Simulation summary

Compound & Space group & System & Method & Remark & Work function Φ [eV] \\
\hline
tetragonal HfS & I4$_{1}$md, #109 & (110) slab, 8.3 Å thick film & LDA & - & 2.9 \\
trigonal Li$_{3}$CeSb$_{2}$ & P$\bar{3}$m1, #164 & (10$\bar{1}$0) slab, 3.9 Å thick film & r2SCAN & - & 2.9 \\
hexagonal MgAg$_{3}$Zn$_{3}$ & P6$_{3}$/m, #176 & (10$\bar{1}$0) slab, 13.0 Å thick film & HSE06 & - & 4.5 \\
trigonal V$_{2}$Fe & P$\bar{3}$m1, #164 & (10$\bar{1}$0) slab, 14.0 Å thick film & BEEF-vdW & - & 4.2 \\
tetragonal W$_{3}$Mo & I4/mmm, #139 & (100) slab, 6.7 Å thick film & HSE06 & - & 4.9 \\
W$_{2}$C & - & (11$\bar{2}$0) surface slab, ~10 Å thick, outermost W replaced by V & HSE06 & doubtful & 3.3 \\
Ta4C2N & R-3m & (11-20) surface, 7.8 Å film & r2SCAN & - & 3.6 \\
tetragonal MnCo$_{5}$Ga$_{2}$ & I4/mmm, #139 & (100) slab, 4.0 Å thick film & r2SCAN & - & 4.6 \\
monoclinic Pt$_{5}$In & C2/m, #12 & (100) slab, 9.2 Å thick film & vdW-DF-cx & - & 5.5 \\
HfZr$_{2}$S$_{3}$Se$_{3}$ & - & $\mathrm{As_{S}}$ in a sheet, substitution level 1/12 & r2SCAN & doubtful & 6.3 \\
hexagonal Hf$_{4}$ZnAlN$_{2}$ & P$\bar{6}$m2, #187 & (11$\bar{2}$0) slab, 6.4 Å thick film & AM05 & - & 2.6 \\
rhombohedral RuRh$_{2}$Pd & R$\bar{3}$m, #166 & (11$\bar{2}$0) slab, 6.7 Å thick film & r2SCAN+SOC & - & 4.5 \\
NbW & Amm2 & (110) surface, 7.8 Å film & HSE06 & - & 3.9 \\
tetragonal SrRh$_{2}$Ga$_{2}$ & P4/nmm, #129 & (100) slab, 6.5 Å thick film & r2SCAN & - & 3.7 \\
orthorhombic Ir$_{2}$Ni & Immm, #71 & (001) slab, 11.7 Å thick film & HSE06 & - & 4.6 \\
tetragonal AuAg$_{8}$ & I4/mmm, #139 & (100) slab, 12.9 Å thick film & HSE06 & - & 4.1 \\
tetragonal BaPdSi$_{3}$ & I4mm, #107 & (100) slab, 6.6 Å thick film & HSE06 & - & 3.6 \\
Zr$_{4}$GaSi & - & (101) surface slab, about 8 Å thick, orientation given in the ordered crystal's axes, with tin in place of the outermost gallium & HSE06 & - & 3.5 \\
TaW3Mo4 & Immm & (010) surface, 6.7 Å film & HSE06 & - & 4.8 \\
tetragonal RuRh$_{2}$Co & P4/mmm, #123 & (110) slab, 7.5 Å thick film & r2SCAN & doubtful & 4.8 \\
NbCo2Ga & Fm-3m & (110) surface, 4.2 Å film & HSE06 & doubtful & 4.5 \\
Ni4Cu5 & I4/mmm & (110) surface, 10.5 Å film & r2SCAN+rVV10 & - & 4.8 \\
orthorhombic Mn$_{4}$GaAl & Cmmm, #65 & (100) slab, 5.8 Å thick film & PBEsol & doubtful & 4.8 \\
Sc3Zn2In & P4/mmm & (110) surface, 11.7 Å film & LDA & - & 4.1 \\
hexagonal Mg$_{3}$RhPt$_{2}$In$_{3}$ & P$\bar{6}$2m, #189 & (10$\bar{1}$0) slab, 20.0 Å thick film & HSE06 & - & 4.1 \\
Ag$_{5}$Al & - & (10$\bar{1}$0) surface slab, t$_{film}$ ≈ 9 Å, surface ∥ parent {11-20}_hex, Au replacing the outermost Ag & vdW-DF3-opt1 & - & 5.1 \\
orthorhombic Rh$_{3}$Zn$_{2}$Al & Cmmm, #65 & (010) slab, 18.9 Å thick film & EV93 & - & 4.2 \\
trigonal V$_{2}$W & P$\bar{3}$m1, #164 & (10$\bar{1}$0) slab, 3.7 Å thick film & r2SCAN+D3(BJ) & - & 4.3 \\
tetragonal CsCuBr$_{3}$ & I4/mmm, #139 & (100) slab, 11.0 Å thick film & LDA & doubtful & 6.1 \\
hexagonal Mg$_{2}$Ga & P6$_{3}$/mmc, #194 & (0001) slab, 21.6 Å thick film & MS2 & - & 3.7 \\
rhombohedral V$_{5}$Co$_{8}$ & R$\bar{3}$m, #166 & (10$\bar{1}$1) slab, 11.8 Å thick film & PBEsol & doubtful & 4.6 \\
rhombohedral NiTeS$_{2}$ & R$\bar{3}$m, #166 & (11$\bar{2}$0) slab, 5.1 Å thick film & r2SCAN-L & - & 5.0 \\